Simulation summary

Sr1 Y1 Zn1 (space group #139)
functional: PET-OMAD-S (machine-learned potential)
arithmetic mean of the Voigt and Reuss shear moduli: 14.33 GPa
E_Hill: 37.15 GPa
elastic stiffness coefficient c11: 46.84 GPa
elastic stiffness coefficient c12: 22.36 GPa
elastic stiffness coefficient c13: 20.95 GPa
elastic stiffness coefficient c33: 51.33 GPa

Ga4 Se1 Te3 (space group #156), at 6 GPa
functional: r2SCAN+D3(BJ)
lowest Γ-point phonon frequency excluding acoustic modes (imaginary reported as negative): 32.45 1/cm

C1 Cd2 Sc2 (space group #166)
functional: vdW-DF2
DOS near EF (about ±0.2 eV): 0.646 states/eV per atom

Mg3 S1 Te3 Zn1 (space group #160)
functional: GGA-PBEsol
bulk modulus B0: 43 GPa

B2 La1 Mo2 N1 (space group #139)
functional: GGA-PBEsol
formation energy per atom: -0.6 eV/atom

AlB2-type VB₂, +3% strain along [0001], no Poisson relaxation
functional: N12
lowest Γ-point phonon frequency excluding acoustic modes (imaginary reported as negative): 473.9 1/cm

Mo1 Pt2 Se4 Te2 (space group #164)
functional: r2SCAN+SOC
remark: doubtful: the run may have ended in a false, metastable or unconverged electronic or spin state
magnetic moment: 0.0 μ_B/atom

Ge1 N8 Sn3 Zn4 (space group #1), at 10 GPa
functional: r²SCAN
V/N: 12 Å³/atom